Crystal & Method & Remark & Transition-state energy relative to the adsorbed reactant [eV] & Transition-state energy referenced to the vapour-phase reactant [eV] \\
\hline
SiH$_{3}$F_ads → SiH$_{2}$F_ads + H_ads on silicon-terminated TiSi$_{2}$(111) with the C54 structure & r2SCAN+rVV10//rev-vdW-DF2 & the same calculation in rev-vdW-DF2 missed its lab check; DFT didn't follow the whole path; the saddle is mainly another motion than the bond's breaking & 0.23 & -0.27 \\